Calculated properties

According to r2SCAN+rVV10, the reaction O-H* + Ru(chd)(CO)3 → O-Ru(CO)3(chd·H)* (Ru(chd)(CO)3 = tricarbonyl(1,3-cyclohexadiene)ruthenium) on SiOCH, modeled as methylated amorphous SiO₂ with 2.8 Si-CH₃ and 1.4 OH per nm² (1.45 nm² cell) (remark: one patch of a glass that a learned potential made; the slab may have a lower form) has a length of the new H-C bond in the product of 1.09 Å and a length of the new Ru-O bond in the product of 2.10 Å.
According to r2SCAN meta-GGA, a Zn atom (bonded to 5 O; 2.53 Å from the defect) at interstitial H (charge -1; as a hydroxyl; nearest metals Zn at 2.5 Å, Ga at 2.8 Å, In at 2.9 Å, Zn at 3.0 Å and Ga at 3.1 Å) in a-InGaZnO₄ model prepared by cooling at 270 K/ps (remark: not checked against measurements; a learned potential made the glass; metals trap two of the electrons, and in HSE06 such forms are almost never as stable as charge +1; includes a lasting rearrangement of the glass; without the cell's charged background, about 0.2 eV higher per unit of positive charge; with the core hole its sign may differ) has an initial-state Zn 1s binding-energy shift (relative to its element's mean in the defect-free film) of -0.38 eV and an initial-state Zn 1s binding-energy shift (relative to the same atom without the defect) of -0.07 eV.
According to DFT (PBEsol), the Ag impurity on the (0001) surface of Ru (space group P6₃/mmc) (unreconstructed, with the A step (close-packed, with a square microfacet), on the vicinal (01-19) surface with terraces 10.5 Å wide on average, between A and B steps in turn, one Ag per 8.1 Å of step, with Ag in place of a step-edge Ru atom) (remark: converged only to about 0.04 eV) has a change in the work function from the clean surface's of 0.01 eV.